Calculated properties

With optB88-vdW//rev-vdW-DF2, we obtain for CH3 adsorbed on Mo(110) precovered with 1.1 PhMe per nm² (1.75 nm² cell) (remark: the same calculation in rev-vdW-DF2 missed its lab check on clean surfaces; the clean surface's cell may differ in width) a shift in adsorption energy vs. the clean surface (positive if weaker) of 0.02 eV.